{"formula": "amorphous SiO2 slab bearing 4.1 OH per square nanometer of surface", "case": "band of the Si-O stretch of O bonded to Ru and Si (the lower in wavenumber of 2 such; one mode per cell) at the reacting site after the step O-H* + O-Ru(EtCp)* → (O)2Ru* + EtCpH (earlier: Ru(EtCp)(dmpd) binds at O-H and loses dmpd as Hdmpd; dmpd = 2,4-dimethylpentadienyl), supercell cross-section 1.5 nm²", "xc": "GGA-PBEsol", "remark": "such values missed their lab check in r2SCAN+rVV10; one small patch, and a learned potential made the glass; the product may have lower forms", "harmonic vibrational frequency [cm^-1]": 918}